1. gaseous HfF3(py), name: trifluoro(pyridine)hafnium: ωB97M-V//ωB97X-D3(BJ) (remark: not checked against measurements) electron affinity (adiabatic, anion rearranged) 1.64 eV
2. gaseous Mo(NtBu)H, name: (tert-butylimido)hydridomolybdenum: CCSD(T)//ωB97X-D3(BJ) (remark: not checked against measurements; a ground state's spin is unsure) adiabatic electron affinity 0.93 eV, vertical detachment energy (VDE) of the anion 0.93 eV
3. gaseous SnMe3(NMe2), name: (dimethylamido)trimethyltin: B2GP-PLYP-D3(BJ)//ωB97X-D3(BJ) (remark: not checked against measurements; the ion is at best metastable) adiabatic electron affinity -0.48 eV, vertical detachment energy (VDE) of the anion 0.90 eV
4. gaseous (CH3)2NCHCH2CH3: ωB97M-V//ωB97X-D3(BJ) (remark: not checked against measurements; the ion is at best metastable) adiabatic electron affinity -0.26 eV
5. gaseous Ta(NtBu)H2, name: (tert-butylimido)dihydridotantalum: r2SCAN-D4//ωB97X-D3(BJ) (remark: not checked against measurements; a ground state's spin is unsure) adiabatic electron affinity 0.84 eV, vertical detachment energy (VDE) of the anion 1.20 eV
6. gaseous C2F3Cl, name: chlorotrifluoroethylene: PBE0-D3(BJ)//ωB97X-D3(BJ) (remark: this method's mean absolute error is over its lab check's limit) adiabatic electron affinity 0.23 eV
7. gaseous Ga(NHMe)3, name: tris(methylamido)gallium: B2GP-PLYP-D3(BJ)//ωB97X-D3(BJ) (remark: not checked against measurements; the ion is at best metastable) adiabatic electron affinity -0.26 eV, vertical detachment energy (VDE) of the anion 0.57 eV
8. gaseous WClBr, name: bromochlorotungsten: B2GP-PLYP-D3(BJ)//ωB97X-D3(BJ) (remark: not checked against measurements; a ground state's spin is unsure; the ion may have a lower form) adiabatic electron affinity 1.85 eV, vertical detachment energy (VDE) of the anion 2.11 eV
9. gaseous Si(CF3)3, name: tris(trifluoromethyl)silicon: B2GP-PLYP-D3(BJ)//ωB97X-D3(BJ) adiabatic electron affinity 3.55 eV
10. gaseous MoCp2(OH)2, name: bis(cyclopentadienyl)dihydroxomolybdenum: r2SCAN-D4//ωB97X-D3(BJ) (remark: not checked against measurements; a ground state's spin is unsure) electron affinity (adiabatic, anion rearranged) 0.71 eV, vertical detachment energy of the rearranged anion 1.87 eV
11. gaseous RuCpH, name: (cyclopentadienyl)hydridoruthenium: ωB97M-V//ωB97X-D3(BJ) (remark: not checked against measurements; a ground state's spin is unsure) adiabatic electron affinity 0.56 eV, vertical detachment energy (VDE) of the anion 0.71 eV
12. gaseous BMe2(NCMe), name: (acetonitrile)dimethylboron: ωB97M-V//ωB97X-D3(BJ) (remark: not checked against measurements) adiabatic electron affinity 0.83 eV
13. gaseous CH2ClBr, name: bromochloromethane: ωB97M-V//ωB97X-D3(BJ) (remark: not checked against measurements) adiabatic EA with the anion optimized to a complex of weakly interacting fragments 0.90 eV
14. gaseous BCl2(NEt2), name: dichloro(diethylamino)borane: PBE0-D3(BJ)//ωB97X-D3(BJ) (remark: not checked against measurements; the ion is at best metastable; a dipole-bound anion wouldn't show in this basis) adiabatic electron affinity -0.61 eV
15. gaseous CH3CH2CHCH2CH3: ωB97M-V//ωB97X-D3(BJ) (remark: not checked against measurements; the ion is at best metastable) adiabatic electron affinity -0.07 eV
16. gaseous FCN, name: cyanogen fluoride: PBE0-D3(BJ)//ωB97X-D3(BJ) (remark: this method's mean absolute error is over its lab check's limit) adiabatic electron affinity 0.37 eV
17. gaseous BCl2(OiPr), name: dichloro(isopropoxy)borane: PBE0-D3(BJ)//ωB97X-D3(BJ) (remark: not checked against measurements; the ion is at best metastable; a dipole-bound anion wouldn't show in this basis) adiabatic electron affinity -0.22 eV
18. gaseous Si(iBu)F, name: fluoro(isobutyl)silicon: ωB97M-V//ωB97X-D3(BJ) (remark: not checked against measurements) adiabatic electron affinity 0.35 eV
19. gaseous (CF3)2CFCO: ωB97M-V//ωB97X-D3(BJ) (remark: not checked against measurements) adiabatic EA with the anion optimized to a complex of weakly interacting fragments 2.65 eV
20. gaseous Ru(O)H, name: hydridooxoruthenium: B2GP-PLYP-D3(BJ)//ωB97X-D3(BJ) (remark: not checked against measurements; a ground state's spin is unsure; spin-contaminated) adiabatic electron affinity 1.17 eV, vertical detachment energy (VDE) of the anion 1.18 eV
21. gaseous SnCl(OtBu), name: (tert-butoxo)chlorotin: ωB97M-V//ωB97X-D3(BJ) (remark: not checked against measurements) adiabatic electron affinity 1.12 eV
22. gaseous BH(NCO), name: hydrido(isocyanato)boron: ωB97M-V//ωB97X-D3(BJ) (remark: not checked against measurements; a ground state's spin is unsure) adiabatic electron affinity 0.67 eV
23. gaseous Ti(NH2)3, name: triamidotitanium: r2SCAN-D4//ωB97X-D3(BJ) (remark: not checked against measurements; a ground state's spin is unsure; more diffuse functions might bind the anion more; the ion is at best metastable) adiabatic electron affinity -0.15 eV, vertical detachment energy (VDE) of the anion 0.22 eV
24. gaseous BMe3(PH3), name: trimethyl(phosphine)boron: PBE0-D3(BJ)//ωB97X-D3(BJ) (remark: not checked against measurements; the ion is at best metastable; a dipole-bound anion wouldn't show in this basis) adiabatic EA with the anion optimized to a complex of weakly interacting fragments 0.00 eV
25. gaseous GaO, name: gallium monoxide: B2GP-PLYP-D3(BJ)//ωB97X-D3(BJ) adiabatic electron affinity 2.75 eV
26. gaseous In(NHMe), name: (methylamido)indium: r2SCAN-D4//ωB97X-D3(BJ) (remark: not checked against measurements; more diffuse functions might bind the anion more) adiabatic electron affinity 0.25 eV, vertical detachment energy (VDE) of the anion 0.24 eV
27. gaseous NbI, name: niobium monoiodide: r2SCAN-D4//ωB97X-D3(BJ) (remark: not checked against measurements; a ground state's spin is unsure) adiabatic electron affinity 1.38 eV
28. gaseous SiMe3, name: trimethylsilyl radical: PBE0-D3(BJ)//ωB97X-D3(BJ) (remark: this method's mean absolute error is over its lab check's limit) adiabatic electron affinity 0.72 eV
29. gaseous TiMe3, name: trimethyltitanium: B2GP-PLYP-D3(BJ)//ωB97X-D3(BJ) (remark: not checked against measurements; a ground state's spin is unsure) adiabatic electron affinity 0.45 eV, vertical detachment energy (VDE) of the anion 0.74 eV
30. gaseous AlH3(OMe2), name: (dimethyl ether)trihydridoaluminium: CCSD(T)//ωB97X-D3(BJ) (remark: not checked against measurements; the ion is at best metastable; a dipole-bound anion wouldn't show in this basis) adiabatic EA with the anion optimized to a complex of weakly interacting fragments -0.43 eV
31. gaseous CF3Br, name: bromotrifluoromethane: B2GP-PLYP-D3(BJ)//ωB97X-D3(BJ) (remark: not checked against measurements) adiabatic electron affinity 0.87 eV, vertical detachment energy (VDE) of the anion 3.27 eV
32. gaseous Hf(SiH3)(OMe)3, name: trimethoxo(silyl)hafnium: B2GP-PLYP-D3(BJ)//ωB97X-D3(BJ) (remark: not checked against measurements; the ion is at best metastable; a dipole-bound anion wouldn't show in this basis) adiabatic electron affinity -0.31 eV